Calculated properties

Calculations on AgNiZn₂ (space group P4/mmm) (fixed RhNiZn₂ cell) with PET-OMat-S (machine-learned potential) (remark: without LO-TO splitting) yield a top optical phonon of 263 cm-1. Calculations on Ag₂GaBSe₄ (space group I4̄) with DD-r2SCANH yield a calculated band gap of 2.1 eV. Calculations on Mg₆GeO₈ (space group Fm3̄m) (-1.5% equibiaxial strain in (001)) with PBEsol yield a lowest optical phonon at the zone centre (negative if imaginary) of 208.5 cm⁻¹, a mean lattice thermal conductivity at 300 K of 15.97 W/(m K), a lattice thermal conductivity across the c axis at 300 K of 16.57 W/(m K), a lattice thermal conductivity along the c axis at 300 K of 14.78 W/(m K) and a mean lattice thermal conductivity at 300 K with a single isotope of each element of 16.47 W/(m K). Calculations on TiNi₂Al (space group P4/mmm) with LDA (remark: doubtful: it includes the strain energy of another functional's geometry) yield an energy of formation of -0.5 eV/atom. Calculations on Sc₅Al₃N₈ (space group R3̄m) with r2SCAN0 yield a calculated smallest direct gap of 3.768 eV. Calculations on Ir₂PdSi₂ (space group P4/mbm) (fixed Co₂PdSi₂ cell) with HSE06 yield a calculated band gap of 0.0 eV. With r2SCAN, we obtain for NaRb₂TlI₆ (space group R3̄) a density of 4.385 g/cm³, a mean distance to the nearest neighbour of 3.166 Å, a lattice constant a of 8.744 Å, a lattice constant c of 19.90 Å and a mean distance from the I site to its 2 nearest neighbours of 3.102 Å. Calculations on CdHgSTe (space group R3m) (-1.2% equibiaxial strain in (101̄0)) with MACE-MPA-0 (machine-learned potential) yield a volume of 31 Å³/atom. With PET-OMAD-S (machine-learned potential), we obtain for In₂Al₄P₃As₃ (space group P3m1) (+2% equibiaxial strain in (0001)) an energy relative to the unstrained cell of 8.172 meV/atom and a mean in-plane stress, positive in tension of 2.727 GPa. With PBEsol, we obtain for Zr₆InSi (space group Pm3̄) an energy of formation of -0.3 eV/atom. With PBEsol+DMFT, we obtain for TaCuCo4 (space group F-43m) a largest lasting moment of a d shell in the paramagnet of 0.412 μB, a largest instantaneous moment of a d shell of 1.492 μB and a mass enhancement of the quasiparticles of 1.674. Calculations on MgHg₃O₄ (space group Pmmm) with MACE-MPA-0 (machine-learned potential) (remark: doubtful: it relaxed to a cell whose proportions differ from the given one's by over 8%) yield an energy of formation of -0.9 eV/atom. With PET-OMAD-S (machine-learned potential), we obtain for YPt₂Zn (space group I4/mmm) a bulk modulus of 142 GPa. With r2SCAN, we obtain for RbKIn₂PbSn (space group Imm2) (remark: doubtful) a density of states within about 0.4 eV of the Fermi level of 0.232 states/eV per atom. Calculations on SrLaAgSSe₂ (space group Cmcm) with HISS+SOC yield a calculated smallest direct gap of 3.024 eV. Calculations on CsRbNaIrCl₆ (space group F4̄3m) with LDA yield a birefringence (extraordinary less ordinary index) of 0.000.